First-principles data

r²SCAN + SOC gives holes in In4O9Sc2 in P-3c1 a Seebeck coefficient α for a doping density of 1e+18/cm³ at 600 K of 774 μV/K, a Seebeck coefficient α for a doping density of 1e+19/cm³ at 600 K of 575 μV/K, a Seebeck coefficient α for a doping density of 1e+20/cm³ at 600 K of 379 μV/K and a Seebeck coefficient α for a doping density of 1e+21/cm³ at 600 K of 196 μV/K.
r²SCAN + SOC predicts that conduction electrons in CaFMgO4P in C2/c has a Seebeck coefficient α for a doping density of 1e+18/cm³ at 600 K of -498 μV/K, a Seebeck coefficient α for a doping density of 1e+19/cm³ at 600 K of -302 μV/K and a Seebeck coefficient α for a doping density of 1e+20/cm³ at 600 K of -127 μV/K.
r²SCAN + SOC predicts that holes in Ba5OSe4 in I4 has a Seebeck coefficient α for a doping density of 1e+18/cm³ at 600 K of 680 μV/K, a Seebeck coefficient α for a doping density of 1e+19/cm³ at 600 K of 482 μV/K, a Seebeck coefficient α for a doping density of 1e+20/cm³ at 600 K of 292 μV/K and a Seebeck coefficient α for a doping density of 1e+21/cm³ at 600 K of 129 μV/K.
r²SCAN + SOC predicts that conduction electrons in BaGaH5 in P21 has a Seebeck coefficient α for a doping density of 1e+18/cm³ at 600 K of -601 μV/K, a Seebeck coefficient α for a doping density of 1e+19/cm³ at 600 K of -404 μV/K, a Seebeck coefficient α for a doping density of 1e+20/cm³ at 600 K of -211 μV/K and a Seebeck coefficient α for a doping density of 1e+21/cm³ at 600 K of -58 μV/K.
HSE06 + SOC predicts that conduction electrons in ε-H2Hf in I4/mmm has a Seebeck coefficient α for a doping density of 1e+18/cm³ at 600 K of -10 μV/K, a Seebeck coefficient α for a doping density of 1e+19/cm³ at 600 K of -11 μV/K, a Seebeck coefficient α for a doping density of 1e+20/cm³ at 600 K of -11 μV/K and a Seebeck coefficient α for a doping density of 1e+21/cm³ at 600 K of -13 μV/K.
r²SCAN + SOC gives holes in ordered Cd0.75Zn0.25Se in P-43m a Seebeck coefficient α for a doping density of 1e+18/cm³ at 600 K of 622 μV/K, a Seebeck coefficient α for a doping density of 1e+19/cm³ at 600 K of 425 μV/K, a Seebeck coefficient α for a doping density of 1e+20/cm³ at 600 K of 236 μV/K and a Seebeck coefficient α for a doping density of 1e+21/cm³ at 600 K of 99 μV/K.
r²SCAN + SOC predicts that electrons in Ba6AsP3 in R3 has a Seebeck coefficient α for a doping density of 1e+18/cm³ at 600 K of -435 μV/K, a Seebeck coefficient α for a doping density of 1e+19/cm³ at 600 K of -243 μV/K and a Seebeck coefficient α for a doping density of 1e+20/cm³ at 600 K of -90 μV/K.
HSE06 + SOC gives holes in Ba2HfSe2S2 in I4/mmm a Seebeck coefficient α for a doping density of 1e+18/cm³ at 600 K of 638 μV/K, a Seebeck coefficient α for a doping density of 1e+19/cm³ at 600 K of 442 μV/K, a Seebeck coefficient α for a doping density of 1e+20/cm³ at 600 K of 263 μV/K and a Seebeck coefficient α for a doping density of 1e+21/cm³ at 600 K of 121 μV/K.
HSE06 + SOC gives conduction electrons in stannite-type Ag2S4SnZn a Seebeck coefficient α for a doping density of 1e+18/cm³ at 600 K of -372 μV/K, a Seebeck coefficient α for a doping density of 1e+19/cm³ at 600 K of -186 μV/K and a Seebeck coefficient α for a doping density of 1e+20/cm³ at 600 K of -62 μV/K.
r²SCAN + SOC gives holes in CaO12Pd2Sr7 in R32 a Seebeck coefficient α for a doping density of 1e+18/cm³ at 600 K of 722 μV/K, a Seebeck coefficient α for a doping density of 1e+19/cm³ at 600 K of 524 μV/K, a Seebeck coefficient α for a doping density of 1e+20/cm³ at 600 K of 330 μV/K and a Seebeck coefficient α for a doping density of 1e+21/cm³ at 600 K of 161 μV/K.
HSE06 + SOC gives holes in Ba3P6Si4 in P21/m a Seebeck coefficient α for a doping density of 1e+18/cm³ at 600 K of 533 μV/K, a Seebeck coefficient α for a doping density of 1e+19/cm³ at 600 K of 339 μV/K, a Seebeck coefficient α for a doping density of 1e+20/cm³ at 600 K of 174 μV/K and a Seebeck coefficient α for a doping density of 1e+21/cm³ at 600 K of 70 μV/K.
r²SCAN + SOC gives holes in BiO6PdSb in P312 (remark: The undoped crystal's own electrons and holes change the coefficient by 10 μV/K or more up to 10¹⁹ per cm³ at 900 K, and the second set's often at heavier doping and lower temperature too. Those values hang on the gap, and on giving electrons and holes the same relaxation time. r2SCAN usually makes a gap too narrow. HSE06 gives these bands a gap of 1.62 eV) a Seebeck coefficient α for a doping density of 1e+18/cm³ at 600 K of 739 μV/K, a Seebeck coefficient α for a doping density of 1e+19/cm³ at 600 K of 542 μV/K, a Seebeck coefficient α for a doping density of 1e+20/cm³ at 600 K of 346 μV/K and a Seebeck coefficient α for a doping density of 1e+21/cm³ at 600 K of 161 μV/K.
HSE06 + SOC predicts that holes in SnGeO3 in R-3 has a Seebeck coefficient α for a doping density of 1e+18/cm³ at 600 K of 496 μV/K, a Seebeck coefficient α for a doping density of 1e+19/cm³ at 600 K of 301 μV/K and a Seebeck coefficient α for a doping density of 1e+20/cm³ at 600 K of 127 μV/K.
HSE06 + SOC predicts that conduction electrons in HfTe5 in Cmcm has a Seebeck coefficient α for a doping density of 1e+18/cm³ at 600 K of -95 μV/K, a Seebeck coefficient α for a doping density of 1e+19/cm³ at 600 K of -166 μV/K, a Seebeck coefficient α for a doping density of 1e+20/cm³ at 600 K of -230 μV/K and a Seebeck coefficient α for a doping density of 1e+21/cm³ at 600 K of -91 μV/K.
HSE06 + SOC gives conduction electrons in InPSZn in R3m a Seebeck coefficient α for a doping density of 1e+18/cm³ at 600 K of -352 μV/K, a Seebeck coefficient α for a doping density of 1e+19/cm³ at 600 K of -169 μV/K and a Seebeck coefficient α for a doping density of 1e+20/cm³ at 600 K of -54 μV/K.
HSE06 + SOC gives holes in Cs2Hg3S8Sn2 in P-1 a Seebeck coefficient α for a doping density of 1e+18/cm³ at 600 K of 678 μV/K, a Seebeck coefficient α for a doping density of 1e+19/cm³ at 600 K of 480 μV/K, a Seebeck coefficient α for a doping density of 1e+20/cm³ at 600 K of 286 μV/K and a Seebeck coefficient α for a doping density of 1e+21/cm³ at 600 K of 117 μV/K.